Calculated properties

We ran r2SCAN+U on orthorhombic Br₆LiV₂ (Fdd2, orthorhombic) and found that its mass density is 4.08 g/cm^3.
We ran r²SCAN on monoclinic Br₅RbTl₄ (C2/m, monoclinic) and found that its mass density is 5.67 g/cm^3, its energy above the convex hull of competing phases is 5 meV per atom and its cohesive energy per atom is 2.75 eV per atom.
Measurements on Cs2UCl6 (P-3m1) find a density of 4.01 g/cm³. When Cs2UCl6 (P-3m1) is calculated with r2SCAN+rVV10, the mass density is 4.16 g/cm^3, the energy above the convex hull of competing phases is -88 meV per atom and the cohesive energy per atom is 4.09 eV per atom.
When monoclinic B₂Li₂O₅Zn (P2₁, monoclinic) is calculated with r²SCAN, the mass density is 3.77 g/cm^3, the energy above the convex hull of competing phases is 30 meV per atom and the cohesive energy per atom is 5.47 eV per atom.